Computed values

compound; space group; system; method; energy relative to the unstrained cell [meV/atom]; mean in-plane stress, positive in tension [GPa]
Mg2CdZnTe4; P-4m2; +3% biaxial strain in the (110) plane; PET-OMAD-S (machine-learned potential); 6.961; 1.122